Mg2ZnMoN4 (I-42m) by r²SCAN → elastic shear modulus 63.7 GPa, Young's modulus (Y) 166 GPa, transverse contraction ratio 0.30, calculated density 4.40 g/cm^3, bulk modulus 140 GPa, A^U 0.66
Ag2VO2(AsO4) (P-1) by r²SCAN → elastic shear modulus 23.2 GPa, Young's modulus (Y) 62.1 GPa, transverse contraction ratio 0.34, calculated density 5.56 g/cm^3, bulk modulus 53.6 GPa, A^U 2.4
La2NbIr4Ge3 (P-4m2) by r²SCAN → elastic shear modulus 52.2 GPa, Young's modulus (Y) 141 GPa, transverse contraction ratio 0.36, calculated density 11.8 g/cm^3, bulk modulus 163 GPa, A^U 0.26
Mn5Co6Al (Cmmm) by r²SCAN → elastic shear modulus 126 GPa, Young's modulus (Y) 313 GPa, transverse contraction ratio 0.24, calculated density 7.95 g/cm^3, bulk modulus 204 GPa, A^U 0.52
Ca3SnSi2O9 (P21/c) by r²SCAN → elastic shear modulus 61.6 GPa, Young's modulus (Y) 158 GPa, transverse contraction ratio 0.28, calculated density 3.79 g/cm^3, bulk modulus 119 GPa, A^U 0.08
Ba2Al3Si2 (C2/m) by r²SCAN → elastic shear modulus 30.2 GPa, Young's modulus (Y) 74.6 GPa, transverse contraction ratio 0.24, calculated density 3.66 g/cm^3, bulk modulus 46.0 GPa, A^U 1.0
AgP3Se6 (C2) by r2SCAN+rVV10 → elastic shear modulus 11.5 GPa, Young's modulus (Y) 29.9 GPa, transverse contraction ratio 0.30, calculated density 4.69 g/cm^3, bulk modulus 22.2 GPa, A^U 2.2
WPdPt6 (P4/mmm) by r²SCAN → elastic shear modulus 92.5 GPa, Young's modulus (Y) 249 GPa, transverse contraction ratio 0.35, calculated density 19.9 g/cm^3, bulk modulus 268 GPa, A^U 0.39
La3Ni2Cu9 (Immm) by r²SCAN → elastic shear modulus 31.5 GPa, Young's modulus (Y) 84.8 GPa, transverse contraction ratio 0.35, calculated density 7.96 g/cm^3, bulk modulus 90.6 GPa, A^U 0.20
C4H7K3O12P2 (P-1) by r2SCAN+rVV10 → elastic shear modulus 7.9 GPa, Young's modulus (Y) 21.0 GPa, transverse contraction ratio 0.33, calculated density 2.12 g/cm^3, bulk modulus 18.3 GPa, A^U 5.6
VMoMn4 (C2) by r²SCAN → elastic shear modulus 82.3 GPa, Young's modulus (Y) 192 GPa, transverse contraction ratio 0.17, calculated density 7.51 g/cm^3, bulk modulus 96.4 GPa, A^U 0.06
IrAsP (P21) by r²SCAN → elastic shear modulus 126 GPa, Young's modulus (Y) 309 GPa, transverse contraction ratio 0.22, calculated density 10 g/cm^3, bulk modulus 186 GPa, A^U 0.40